- Si(100)-(2×1), with one OH and one H on each dimer, and every OH on the same side of the row, band of the Hf-O stretch of O bonded to Hf and Si (mixed with the motion of the slab's own bonds; one mode per cell) at the reacting site after the step O-H* + Hf(NEtMe)4 → O-Hf(NEtMe)3* + HNEtMe, 1.2 nm² cell: r2SCAN+rVV10 (remark: not checked against measurements; this method's intensities are noisy on Si and Ge, and weak ones by twofold or more; the product may have lower forms) IR intensity per cell with the field normal to the surface 8.3 km/mol